Task: estimate the PBEsol ΔSCF on HSE06 geometries result for a Zn atom (bonded to 1 H at 1.79 Å and 3 O at 1.90 to 2.04 Å; bonded to the added H; 1.7 Å into the amorphous InGaZnO4 from the interface) at an O vacancy with added 2 H (charge +2; 1.7 Å into the amorphous InGaZnO4 from the interface) in a stack of amorphous Al2O3 on an amorphous InGaZnO4 substrate (remark: atoms' shifts narrowly missed their lab check; one small model of the interface).
Answer: XPS binding-energy shift of Zn 2p from the same atom's defect-free value 0.82 eV, initial-state Zn 2p binding energy shift relative to the same atom in the defect-free structure 1.07 eV and final-state contribution to the Zn 2p core-level shift relative to the same atom without the defect -0.25 eV